Crystal  Space group  Theory  Computed band gap [eV]
Hf2VMo2  R-3m, rhombohedral  HSE06  0.00